ωB97M-V/C-PCM//B3LYP-D4 run on the aqueous cleavage of the Si-O bond of Si(OH)3-OSn(OH)3 (a cluster model of a silicate of Sn) by water (helped by H3PO4), 3 further explicit waters, etchant at 1 mol/L, associative path (remark: this method missed its lab check; the metal has fewer neighbors than in many solids, so may react far more easily than its film; the metal may hold too few waters; forms with a further bridge, which can be much lower, were left out) finished: free energy of activation ΔG_act (25 °C, max. rise from reactants or any prior minimum) = 77.3 kJ/mol, log10 of the Eyring rate constant per bond (s⁻¹) at 25 °C and 1 M etchant = -0.8
ωB97M-V/C-PCM//B3LYP-D4 run on the aqueous cleavage of the Si-N bond of Si(NH2)(OH)2-NH2 (a cluster model of silicon nitride) by F⁻ with NH4⁺, 3 further explicit waters, etchant at 1 mol/L, its parts already together, associative path (remark: this method missed its lab check; ωB97M-V's Si-N barriers are far below those from measured etch rates) finished: free energy of activation ΔG_act (25 °C, max. rise from reactants or any prior minimum) = 47.2 kJ/mol, log10 of the pseudo-first-order Eyring rate constant per bond in s⁻¹ at 25 °C and 1 mol/L preassociated etchant = 4.5
DLPNO-CCSD(T)/CBS//B3LYP-D4 plus ωB97M-V/SMD solvation run on aqueous-phase Si–C bond cleavage by H2O in a Si(CH3)(OH)2-CH3 cluster model of low-k organosilicate glass, explicit solvation +3 H2O, pure water, dissociative mechanism (remark: this method missed its lab check) finished: free energy of activation ΔG_act (25 °C, max. rise from reactants or any prior minimum) = 215.4 kJ/mol, decadic logarithm of the Eyring–Polanyi rate per bond in s⁻¹ at 25 °C in neat water = -24.9
LC-ωPBE-D3(BJ)/SMD//B3LYP-D4 run on the aqueous cleavage of the Si-Si bond of Si(SiH3)3-SiH3 (a cluster model of silicon) by HF2⁻ with NH4⁺, 3 further explicit waters, etchant at 1 mol/L, its parts already together, direct path with no adduct (remark: this method missed its lab check) finished: free energy of activation ΔG_act (25 °C, max. rise from reactants or any prior minimum) = 153.3 kJ/mol, log10 of the pseudo-first-order Eyring rate constant per bond in s⁻¹ at 25 °C and 1 mol/L preassociated etchant = -14.1
ωB97M-V/SMD//B3LYP-D4 run on water-induced Ti–O bond scission in aqueous Ti(OH)3-OTi(OH)3 (a molecular model of TiO2), hydrolyzed in pure water, 2 more waters included explicitly (remark: this method missed its lab check; the metal has fewer neighbors than in many solids, so may react far more easily than its film; the metal may hold too few waters; ωB97M-V's barriers on metals are below measured ones; forms with a further bridge, which can be much lower, were left out) finished: free energy of activation ΔG_act (25 °C, max. rise from reactants or any prior minimum) = 40.9 kJ/mol, decadic logarithm of the Eyring–Polanyi rate per bond in s⁻¹ at 25 °C in neat water = 5.6
ωB97M-V/C-PCM//B3LYP-D4 run on the aqueous cleavage of the Al-O bond of AlCl2(H2O)-OAl(OH)2(H2O) (a cluster model of Al2O3) by F⁻, 3 further explicit waters, etchant at 1 mol/L, a path on which the metal first binds the new group (remark: this method missed its lab check; the metal has fewer neighbors than in many solids, so may react far more easily than its film; the metal may hold too few waters; ωB97M-V's barriers on metals are below measured ones; forms with a further bridge, which can be much lower, were left out) finished: free energy of activation ΔG_act (25 °C, max. rise from reactants or any prior minimum) = 56.3 kJ/mol, log10 of the Eyring rate constant per bond (s⁻¹) at 25 °C and 1 M etchant = 2.9
r2SCAN-D4/SMD//B3LYP-D4 run on breaking of the Si-N bond in a cluster model of SiCN, Si(CH3)3-NHSiH3, on reaction with H2F3⁻ in the aqueous phase, 3 additional explicit water molecules, 1 M etchant, direct pathway without adduct formation (remark: this method missed its lab check; ωB97M-V's Si-N barriers are far below those from measured etch rates) finished: free energy of activation ΔG_act (25 °C, max. rise from reactants or any prior minimum) = 54.2 kJ/mol, log10 of the Eyring rate constant per bond (s⁻¹) at 25 °C and 1 M etchant = 3.3
LC-ωPBE-D3(BJ)/SMD//B3LYP-D4 run on NH2O⁻ attack on Si(OSiH3)(SiH3)2–H (molecular model of native silicon oxide) in water with rupture of the Si–H bond, extra explicit waters: 3, etchant: 1 M, mechanism: associative, path: alternative to the lowest found (remark: this method missed its lab check) finished: free energy of activation ΔG_act (25 °C, max. rise from reactants or any prior minimum) = 73.9 kJ/mol
ωB97M-V/SMD//B3LYP-D4 run on breaking of the Ga-N bond in a cluster model of GaN, Ga(NH2)2(NH3)-NHGa(NH2)2(NH3), on reaction with HF2⁻ in the aqueous phase, 3 additional explicit waters, etchant concentration 1 mol/L, via initial coordination of the entering group to the metal (remark: this method missed its lab check; the metal has fewer neighbors than in many solids, so may react far more easily than its film; the metal may hold too few waters; ωB97M-V's barriers on metals are below measured ones; forms with a further bridge, which can be much lower, were left out) finished: free energy of activation ΔG_act (25 °C, max. rise from reactants or any prior minimum) = 52.5 kJ/mol, log10 of the Eyring rate constant per bond (s⁻¹) at 25 °C and 1 M etchant = 3.6
LC-ωPBE-D3(BJ)/SMD//B3LYP-D4 run on the aqueous cleavage of the Ge-H bond of GeH3-H by NH2O⁻, 3 further explicit waters, etchant at 1 mol/L, an alternative to the lowest path found, direct path with no adduct (remark: this method missed its lab check; ωB97M-V's barriers for Ge and SiGe are far above those from measured etch rates) finished: free energy of activation ΔG_act (25 °C, max. rise from reactants or any prior minimum) = 134.5 kJ/mol
PBE0-D3(BJ)/SMD//B3LYP-D4 run on reaction of the F⁻ anion with Si(OSiH3)F2–OSiH3 (model compound for SiO2) that cleaves the Si–O linkage in water, extra explicit waters: 3, etchant: 1 M, mechanism: associative, path: alternative to the lowest found (remark: this method missed its lab check) finished: free energy of activation ΔG_act (25 °C, max. rise from reactants or any prior minimum) = 52.7 kJ/mol
LC-ωPBE-D3(BJ)/SMD//B3LYP-D4 run on N(CH3)4⁺-assisted Si–Ge cleavage by aqueous OH⁻ in the SiH3-GeH3 model of SiGe, associative route in 1 M pre-associated etchant with 3 extra explicit solvent waters (remark: this method missed its lab check; ωB97M-V's barriers for Ge and SiGe are far above those from measured etch rates) finished: free energy of activation ΔG_act (25 °C, max. rise from reactants or any prior minimum) = 49.6 kJ/mol, log10 of the pseudo-first-order Eyring rate constant per bond in s⁻¹ at 25 °C and 1 mol/L preassociated etchant = 4.1
r2SCAN-D4/SMD//B3LYP-D4 run on aqueous-phase B–O bond breaking in the BF2-OSi(OH)3 borosilicate-glass cluster model by HF and HCl, with 3 extra waters treated explicitly, 1 mol L⁻¹ preassembled etchant, via an associative path other than the lowest path identified (remark: this method missed its lab check; rough, as a constrained structure stands in for a saddle) finished: free energy of activation ΔG_act (25 °C, max. rise from reactants or any prior minimum) = 74.2 kJ/mol
ωB97M-V/SMD//B3LYP-D4 run on reaction Si(NH2)3-SiH3 + HF2⁻ in water that cleaves the Si-Si bond (cluster model of Si-rich nitride), extra explicit waters: 3, etchant: 1 M, mechanism: associative, path: alternative to the lowest found (remark: this method missed its lab check) finished: free energy of activation ΔG_act (25 °C, max. rise from reactants or any prior minimum) = 80.0 kJ/mol
ωB97M-V/C-PCM//B3LYP-D4 run on the aqueous cleavage of the Si-H bond of Si(CH3)3-H (a cluster model of hydrogen-rich SiC or SiCO) by HF, 3 further explicit waters, etchant at 1 mol/L, direct path with no adduct (remark: this method missed its lab check) finished: free energy of activation ΔG_act (25 °C, max. rise from reactants or any prior minimum) = 141.9 kJ/mol, log10 of the Eyring rate constant per bond (s⁻¹) at 25 °C and 1 M etchant = -12.1
PBE0-D3(BJ)/SMD//B3LYP-D4 run on breaking of the silicon–silicon bond in Si(OH)3-Si(GeH3)3 (a molecular model of SiGe) by the HF2⁻ ion in water, explicit solvation by 3 further H2O, 1 mol dm⁻³ etchant, by an associative mechanism (remark: this method missed its lab check) finished: free energy of activation ΔG_act (25 °C, max. rise from reactants or any prior minimum) = 54.2 kJ/mol, log10 of the Eyring rate constant per bond (s⁻¹) at 25 °C and 1 M etchant = 3.3